{"formula": "(100)-oriented trirutile Cr2TeO6 surface", "case": "outermost layer 3 O, subsurface Cr2Te, from the bulk band edges", "xc": "r²SCAN+U", "electron affinity [eV]": 5.54}
{"formula": "SrCa2Se3", "sg": "P-3m1", "case": "Se monovacancy, Wyckoff position 1b at (0, 0, 0.5)", "xc": "DD-RSH-CAM", "remark": "further charges may be stable", "transition level above valence band (+2/+1) [eV]": 1.91, "transition level below conduction band (+2/+1) [eV]": 1.70, "transition level above valence band (+1/0) [eV]": 2.85, "transition level below conduction band (+1/0) [eV]": 0.76}
{"formula": "(111)-oriented parkerite-type Ni3Bi2S2 surface", "case": "outermost layer Ni, subsurface S and, on the other side, outermost layer S, subsurface Ni", "xc": "DFT-r2SCAN", "mean surface energy [J/m²]": 0.61, "mean tensile surface stress averaged over directions [N/m]": 0.9}
{"formula": "rooseveltite (bismuth arsenate)", "case": "O-site Cl, 4e Wyckoff site, (x, y, z) = (0.16, 0.5, 0.24)", "xc": "DD-RSH-CAM", "transition level above valence band (+1/-1) [eV]": 4.08, "transition level below conduction band (+1/-1) [eV]": 1.74}